Computed values

SiH2(NEt2)2 adsorbed on bare In0.5Ga0.5As(110) (coverage 0.51 per nm², intact) was studied in r2SCAN+rVV10 (remark: the alloy is an ordered stand-in), where its shortest bond from adsorbate N to surface In equals 2.44 Å, its largest change in Si-N bond length on adsorption equals 0.080 Å, its largest change in C-N bond length on adsorption equals 0.031 Å and its largest change in Si-H bond length on adsorption equals -0.014 Å.